Q: What does the study of adsorption in HSE06 (starting from r2SCAN's structures) give for the (010) facet of ZnIn2GeN4 [Pna2_1]?
A: The adsorption energy of O by HSE06 is 2.14 eV, the adsorption energy of S by HSE06 is -0.35 eV and the adsorption energy of O less that of S by HSE06 is 2.49 eV.

Q: What does r2SCAN+U give for La15Cu16AuO48 [Cm]?
A: The formation energy is -2.12 eV/atom.

Q: What does HSE give for ZnWO4 [P-43m]?
A: The calculated band gap is 6.01 eV.

Q: What does r²SCAN give for Mn2InN [I4/mmm]?
A: The formation energy is -0.36 eV/atom.

Q: What does r²SCAN give for YZrSb [I4/mmm]?
A: The density is 6.57 g/cm³, the energy above competing phases is 15 meV/atom, the cohesive energy is 5.06 eV/atom and the states at Fermi level is 0.92 per eV per atom.

Task: estimate the r2SCAN+rVV10 result for CsRbSc2O4 [P4/nmm].
Answer: bulk modulus 60 GPa

Q: What does r²SCAN give for W7Zn [C2/m]?
A: The density is 17.84 g/cm³, the energy above competing phases is 27 meV/atom, the cohesive energy is 7.13 eV/atom and the states at Fermi level is 0.35 per eV per atom.

Task: estimate the GGA-PBEsol result for Ac3Co2Ni4B6C3 [I4/mmm].
Answer: density 8.76 g/cm³, energy above competing phases 80 meV/atom and states at Fermi level 0.30 per eV per atom